First-principles data

Calculations on monoclinic LuMgHgAuS4 [P2/m] with HSEsol yield a calculated bandgap of 2.36 eV.
With r²SCAN, we obtain for orthorhombic Li4ON2 [Imm2] a formation energy per atom of -1.01 eV atom⁻¹.